Si$_2$P$_2$O in Cmc2$_1$, no. 36 was studied in PBEsol+D3, where its hole conductivity effective mass (directional harmonic mean) equals 0.870 m0.
Within DFT (PBEsol), Ni$_3$Cu$_3$Sn$_2$ in R-3m, no. 166 (under 5 GPa pressure) is found to have an atomic volume of 12.9 Å³ per atom.
Within DFT (PBE), cubic titanium(III) fluoride is found to have a calculated density of 2.827 g/cm^3, a mean NN distance of 1.975 angstrom, a cell length a of 3.949 angstrom and an avg. NN distance at the Ti site (6 neighbors) of 1.975 angstrom. Measurements on TiF3 (R-3c) find a density of 2.98 g/cm³.
Within DFT (r2SCAN), a two-dimensional crystal of GST124 (uniaxial strain ε$_{yy}$ = -0.5%, y in-plane and ⊥ shortest lattice vector) is found to have a calculated bandgap of 0.50 eV.
Ti$_2$P$_4$S in P-6m2, no. 187 was studied in DFT (PBE), where its heat of formation equals -0.12 eV per atom.
Within DFT (PBE), LaBiAl$_2$O$_6$ in R32, no. 155 (-3% (0001) biaxial strain) is found to have an atomic volume of 10.7 Å³ per atom.
A two-dimensional crystal of thallous bromide (under an in-plane biaxial strain of +1.6%) was studied in DFT (PBE), where its energy difference ΔE with respect to the unstrained lattice equals 2.097 meV/atom and its mean in-plane 2D stress (positive = tensile) equals 0.380 N/m.
Within DFT (PBEsol), tetragonal lanthanum dicarbide in I4/mmm, no. 139 is found to have a lowest ω$_{opt}$(Γ) (< 0 if imaginary) of 290.5 cm^-1.
Within DFT (PBEsol), CoNiSi2 in P21 (-2% uniaxial strain along [100]) is found to have an atomic volume of 10.7 Å³ per atom.
ordered NbS$_{0.75}$Se$_{1.25}$ in P3m1, no. 156 (-3% (0001) biaxial strain) was studied in PBE+D3(BJ), where its atomic volume equals 18.7 Å³ per atom.
Within DFT (PBEsol), MnFePtNi in Pmmm, no. 47 (-1.6% (001) biaxial strain) is found to have an atomic volume of 12.1 Å³ per atom.
TiMg in P-6m2, no. 187 was studied in DFT (PBE), where its density of states within about 0.2 eV of the Fermi energy equals 1.168 states/eV per atom, its average electron speed at the Fermi level equals 2.545 10⁵ m/s and its energy relative to the CuPt-type phase equals 23.65 meV/atom.